DFT results

## GeNb3S6 (R-3c)
r²SCAN+rVV10 results
shear modulus: 52 GPa
Young's modulus: 125 GPa